Calculated properties

* NbF5 on the Si-terminated (10-12) surface of NbSi2 precovered with 13.7 F/nm², 1.53 nm² cell: RPBE//rev-vdW-DF2 (remark: the same calculation in rev-vdW-DF2 missed its lab check on clean surfaces; the surface itself rearranges; an adsorbed state may be short-lived; it may split as it lands; a ligand has nearly left the adsorbed molecule; may include a further rebuilding of the surface; it binds differently on the clean surface) change in adsorption energy from the clean surface (positive if weaker) -0.48 eV
* monoclinic HfO2, strontium–tungsten defect pair (Sr_Hf–W_Hf), charge +1, spin 1/2, about C1 symmetry, nucleus: O with 1 O at 2.07 Å and 4 Hf at 2.21 to 2.49 Å, 2.07 Å from the atom with the most spin: r²SCAN on HSE06 geometries (remark: this charge is never the stable one; in a test radical the isotropic part was over 25% off the all-electron value) isotropic ¹⁷O hyperfine coupling a -100 MHz, axial ¹⁷O hyperfine coupling b (A∥ = a + 2b) -70.7 MHz
* PtAl2 (space group Fm-3m), Na migration by the vacancy mechanism, on Al's site, paired with a vacancy of Al: PBEsol on r²SCAN geometries (remark: not checked against measurements) solute-vacancy binding energy (positive if they attract) 0.33 eV
* H_i in a-In-W-Zn-O (In:W:Zn = 3:1:2), mean over O sites bonded to 2 Zn: r2SCAN meta-GGA (remark: a learned potential made the glass; not checked against measurements) energy relative to the average O site (charge +1) 0.20 eV
* Ru (space group P63/mmc), Cu-Cl pair (Cu on Ru's site and Cl off-centre on a vacant Ru site), 96-site supercell, 3.50 Å apart, on lattice sites 3.79 Å apart, sharing 2 host neighbours, Cl beside 3 Ru: r2SCAN meta-GGA shortest Cl-Ru distance 2.29 Å, displacement of Cl off the lattice site 0.56 Å
* Se vacancy with added NH near the interface of amorphous HfO2 on monolayer WSe2, 1.6 Å into the monolayer WSe2 from interface 1: HSE06+D3(BJ) (remark: one site in one model) net spin moment (charge state -1) 1 μB, largest Hirshfeld spin of one atom, on Hf (charge state -1) 0.20 μB
* gas-phase silylation MgCp2 + SiH4 → Mg(SiH3)Cp + CpH: transition-state theory with Eckart tunneling on PW6B95-D3(BJ)//ωB97X-D3(BJ) (remark: not checked against measurements) log10 of the rate constant in cm³ molecule⁻¹ s⁻¹ (100 °C, high-pressure limit) -32.8, log10 of the rate constant in cm³ molecule⁻¹ s⁻¹ (200 °C, high-pressure limit) -28.4, log10 of the rate constant in cm³ molecule⁻¹ s⁻¹ (300 °C, high-pressure limit) -25.5, log10 of the rate constant in cm³ molecule⁻¹ s⁻¹ (400 °C, high-pressure limit) -23.4
* non-crystalline In–Ga–Zn oxide with [In]:[Ga]:[Zn] = 1:4:1, O atom (bonded to 3 Ga; 3.69 Å from the defect) at interstitial H (charge +1; as a hydroxyl; nearest metals Ga at 2.4 Å, Ga at 2.6 Å, In at 2.6 Å, Zn at 2.8 Å and In at 3.3 Å): LAK on r²SCAN geometries (remark: such values missed their lab check; a learned potential made the glass; includes a lasting rearrangement of the glass; the sign means little, as η is near 1) quadrupole coupling C_Q of ¹⁷O 5.81 MHz
* Mg at the Σ11 (113)[1-10] symmetric tilt grain boundary in fcc Rh, substituting for Rh, 8.35 solute atoms per nm²: r²SCAN + Landauer transport (remark: this method missed its lab check on pure metals' clean boundaries; may not be converged) specific resistance added to the clean boundary's 0.518 fΩ m², specific resistance 0.713 fΩ m², mean electron reflection probability 62.7 %, Landauer conductance per area 0.8795 ×10¹⁵ S/m²
* hafnon (HfSiO4), tin at the hafnium position, charge +1, spin 1/2, about C1 symmetry, nucleus: O with 1 Si at 1.66 Å and 2 Hf at 2.20 to 2.27 Å, 2.35 Å from the atom with the most spin: r²SCAN on HSE06 geometries quadrupole coupling eQVzz/h of ¹⁷O 3.77 MHz, net spin on the atom (in its Voronoi cell) 0.309 electrons
* amorphous Ga-Zn oxide (Ga:Zn = 5:1), O atom (bonded to 2 Ga and 1 Zn; 2.42 Å from the defect) (the higher in shift of 2 such) at interstitial H (charge -1; as a hydroxyl; nearest metals Ga at 2.5 Å, Zn at 2.6 Å, Ga at 2.7 Å, Zn at 2.8 Å and Ga at 3.0 Å): r2SCAN meta-GGA (remark: not checked against measurements; a learned potential made the glass; metals trap two of the electrons; without the cell's charged background, about 0.2 eV higher per unit of positive charge; with the core hole its sign may differ) initial-state O 1s binding-energy shift (relative to its element's mean in the defect-free film) -0.21 eV, initial-state O 1s binding-energy shift (relative to the same atom without the defect) -0.25 eV
* gaseous WF5(NEt2), name: (diethylamido)pentafluorotungsten: binary-encounter-Bethe (BEB) theory on G0W0 levels//ωB97X-D3(BJ) (remark: not checked against measurements) total electron-impact ionization cross section at 100 eV 22.7 Å², total electron-impact ionization cross section at 200 eV 19.6 Å², total electron-impact ionization cross section at 500 eV 12.3 Å², total electron-impact ionization cross section at 1000 eV 7.67 Å²
* monoclinic Ta2NiSe7 (space group C2/m), r2SCAN structure, axes b < a < c: r²SCAN+SOC + Boltzmann transport with a constant mean free path (remark: not checked against measurements; without dispersion, so weakly bound layers or chains may lie too far apart; its Fermi surface is small, so slight doping could change this greatly) transverse orbital magnetoresistance Δρ/ρ (averaged over three axes, with field times mean free path at 100 T nm) 3.3 %, transverse orbital magnetoresistance Δρ/ρ (averaged over three axes, with field times mean free path at 1000 T nm) 100 %, longitudinal orbital magnetoresistance Δρ/ρ (averaged over three axes, with field times mean free path at 100 T nm) 1.2 %, longitudinal orbital magnetoresistance Δρ/ρ (averaged over three axes, with field times mean free path at 1000 T nm) 17 %
* reaction SiH(CH3)3* → SiH(CH3)2* + CH3* on Ir(111) precovered with 1.9 hfac per nm², 1.61 nm² cell, hfac: hexafluoroacetylacetonate: r²SCAN+rVV10//rev-vdW-DF2 (remark: the same calculation in rev-vdW-DF2 missed its lab check on clean surfaces' barriers; the barrier may be too high, as the path starts above the reactants' lowest state; the clean surface's value is doubtful; the clean surface's cell may differ in width; further bonds break past the saddle) energy of the transition state less that on the clean surface, both relative to the gas 0.68 eV
* GaAs, nickel diffusing interstitially, path: the lowest for long-range travel, charge 0: r2SCAN meta-GGA (remark: this method missed its lab check) migration volume (positive if pressure raises the barrier) -2.0 Å³, slope of the migration barrier with tensile biaxial strain in the (001) plane (minimum over orientations) 6 meV/%, slope of the migration barrier with tensile biaxial strain in the (001) plane (maximum over orientations) 19 meV/%, slope of the migration barrier with tensile strain under uniaxial stress along [110] (minimum over orientations) -5 meV/%, slope of the migration barrier with tensile strain under uniaxial stress along [110] (maximum over orientations) 19 meV/%
* Si(110), with one H on each top Si atom, etch step Cl2(g) → Cl (on the site's neighbour Si) + Cl (on the site's own Si), with the surface's Si-Si parted (the first reaction of Cl2 near the Si-Si back bond of (*Si)(*SiH)2SiH), 1.25 nm² cell: RPBE//r²SCAN+rVV10 (remark: r2SCAN+rVV10 missed its lab check on barriers; another bond may react more easily) activation barrier (from the adsorbed state) 0.62 eV, transition-state energy (relative to the separated reactants) 0.67 eV, reverse barrier 2.22 eV, overall barrier (largest rise from any state to a later one) 0.67 eV